{"compound": "diamond cubic Si", "space_group": "Fd-3m", "system": "Ge on Si's site next to interstitial Si, net spin 0 μB at charge +2 and 1 μB at charge +1", "method": "HSE06 + one-dimensional multiphonon theory", "remark": "one charge is never the lowest (negative U); from an extrapolated curve; near or past the s-wave limit, so it only shows fast capture; such values missed their lab check badly, and real capture can be far faster", "σn (direct multiphonon, 300 K, q = +2) [cm²]": 1.2e-13, "σn (direct multiphonon, 150 K, q = +2) [cm²]": 4.8e-14, "σn (direct multiphonon, 450 K, q = +2) [cm²]": 1.8e-13, "electron capture coefficient Cn at 300 K by direct multiphonon capture, initial charge state +2 [cm³/s]": 2.4e-06, "thermal activation energy of σn near 300 K, electron capture at q = +2 [eV]": 0.03}
{"compound": "4H-SiC", "space_group": "P63mc", "system": "As on Si's site next to a vacancy of Si, on the quasi-cubic site of Si and the quasi-cubic site of Si, net spin 2 μB at charge -1 and 1 μB at charge -2", "method": "r2SCAN + one-dimensional multiphonon theory with HSE06 coupling", "remark": "the spin is unsure; from an extrapolated curve; other routes probably dominate; such values missed their lab check badly, and real capture can be far faster", "direct non-radiative multiphonon capture cross-section for holes at 300 K, defect initially in charge state -2 [cm²]": 6.1e-24}